formula & symmetry & case & theory & remark & result \\
\hline
CdCN2 & R-3m & -0.5% biaxial strain in the (0001) plane & LDA & - & mean electronic relative permittivity 4.592; long-wavelength refractive index (mean over directions) 2.143; birefringence (extraordinary less ordinary index) 0.734 \\
NaAcSbH & #187 & - & PBEsol & doubtful & mean electronic relative permittivity 11.68; long-wavelength refractive index (mean over directions) 3.418 \\
Li$_{2}$ThSnSe$_{4}$ & #10 & -1% isotropic strain within the (001) plane & r2SCAN & doubtful & mean electronic relative permittivity 7.888; long-wavelength refractive index (mean over directions) 2.808 \\
Ca$_{2}$SeF$_{2}$ & #139 & - & PBEsol & doubtful: it relaxed to a cell whose proportions differ from the given one's by over 8% & mean electronic relative permittivity 4.410; long-wavelength refractive index (mean over directions) 2.100; birefringence (extraordinary less ordinary index) -0.275 \\
LiScAlBiO$_{6}$ & #146 & ε_[1$\bar{1}$00] = +3%, uniaxial & PBEsol & doubtful & mean electronic relative permittivity 5.336; long-wavelength refractive index (mean over directions) 2.310 \\
Cs$_{2}$MgICl$_{3}$ & #71 & - & r2SCAN & - & mean electronic relative permittivity 2.696; long-wavelength refractive index (mean over directions) 1.642 \\
KNaSn2Br6 & R3 & - & PBEsol & - & mean electronic relative permittivity 5.007; long-wavelength refractive index (mean over directions) 2.238 \\
SrPbCu$_{4}$O$_{4}$ & #119 & - & PBEsol & - & mean electronic relative permittivity 8.133; long-wavelength refractive index (mean over directions) 2.852 \\